DFT results

crystal	symmetry	theory	mean electron mass [m_e]
FeOCl-type TiNBr	-	r2SCAN+D4	0.42
SrIn2P2	R-3m	r2SCAN	0.11
SnI2	Pmmn	r2SCAN	0.23
CaThN2	I41/amd	r2SCAN	0.42
TlSbS2	Cm	r2SCAN+rVV10	0.19
CuTe2Cl	P2_1/c	r2SCAN+rVV10	0.72
Cd2SeCl2	P3m1	r2SCAN+rVV10	0.25
Mg2B2O5	P-1	r2SCAN	0.49